Computed values

DFT-HSE06 predicts that Te on the S site (next to 1 Ag, 2 Cr and 1 Ti) in AgCrTiS$_{4}$ (space group No. 24) (on 1 of 16 sublattice sites) has a calculated widest DOS gap near the Fermi level E$_{F}$ of 0.494 eV, a calculated HOMO-LUMO energy gap ΔE$_{HL}$ of 0.494 eV, a total magnetic moment per cell of 12 μB and a largest atomic spin magnetic moment of 2.944 μB.

HSEsol predicts that a neutral vacancy on the Hf sublattice (site 2 of 2) in Hf$_{4}$GeC$_{2}$S (space group No. 187) (calculated in a cell of 32 atoms) has a density of electronic states g(E) within roughly 0.4 eV on either side of the Fermi level of 0.227 states/eV per atom.